- LaY2Ga4 (space group Immm): DFT-r2SCAN L* 71, a* 6, b* 1, chroma in the CIE L*a*b* colour space 6
- Ti3Ni3Pd (space group P63/m): DFT-r2SCAN N(E_F) 0.94 per eV per atom
- CaCu (space group Cmcm): DFT-r2SCAN ρ × λ (worst axis) 20.3 ×10⁻¹⁶ Ω m²
- FeCo6Zn (space group P-6m2): DFT-r2SCAN ρ × λ (worst axis) 10.8 ×10⁻¹⁶ Ω m², degree of transport spin polarisation 73 %
- Sb3O7 (space group Imma): DFT-r2SCAN absorption cross section per particle volume (C_abs/V) for a small sphere immersed in water, 400 to 700 nm 3.8 μm²/μm³, absorption cross section per particle volume (C_abs/V) for a small sphere immersed in water, 700 to 1350 nm 12 μm²/μm³
- Sr2CuAgP2 (space group P-6m2): DFT-r2SCAN heat of formation -0.89 eV/atom
- NiCuSn4 (space group P4/mmm): DFT-r2SCAN imaginary dielectric function ε_2 (interband only) at 3 eV 15, imaginary dielectric function ε_2 (interband only) at 5 eV 6.0
- Cr12P7 (space group P-6): DFT-r2SCAN single-crystal elastic constant C11 209 GPa, single-crystal elastic constant C12 18.8 GPa, single-crystal elastic constant C13 55.9 GPa, single-crystal elastic constant C33 234 GPa, single-crystal elastic constant C44 105 GPa
- Y6GeC2Se3 (space group C2/m): DFT-r2SCAN N(E_F) 0.093 per eV per atom
- YMg2Au4Ga (space group R-3m): DFT-r2SCAN V_zz at the Ga nucleus 0.54 ×10²¹ V/m², EFG asymmetry parameter η at the Ga site 0.00, Ga quadrupolar coupling constant C_Q (absolute value) 2.24 MHz, highest Ga NQR frequency 1.12 MHz
- ZrPTe (space group Immm): DFT-r2SCAN N(E_F) 0.076 per eV per atom
- Rb2SnI2Br2 (space group I4/mmm): r2SCAN+rVV10 density-of-states mass of conduction electrons 0.69 m0, conduction band effective density of states N_c at 300 K 1.4e+19 per cm³, CB1–CB2 separation 0.00 eV, m_h* 0.16 m0, valence-band density-of-states effective mass 0.60 m0, effective density of states for holes at T = 300 K 1.2e+19 per cm³
- SrMgSbI (space group R-3m): DFT-HSE06 theoretical minimum direct energy gap 2.53 eV, theoretical E_g (with SOC) 1.81 eV, theoretical smallest direct gap including spin–orbit coupling (SOC) 2.31 eV
- Zr8Ti (space group I4/mmm): DFT-r2SCAN PDOS(E_F) of zirconium 4d orbitals per eV per atom of Zr 1.22, PDOS(E_F) of titanium 3d orbitals per eV per atom of Ti 1.51
- Rb5Ti2F12 (space group P1): r2SCAN+U heat of formation -3.38 eV/atom
- CaZrZn (space group I4/mmm): DFT-r2SCAN 4d-projected electron count per Zr site in the occupied bands 3.4, zirconium 4d band centre (filled states only, Fermi level at zero) -1.43 eV, 3d-projected electron count per Zn site in the occupied bands 9.9, zinc 3d band centre (filled states only, Fermi level at zero) -7.24 eV